We ran r2SCAN on Ti2MnFeRu4 in I4/mmm and found that its volume is 13.8 Å³/atom.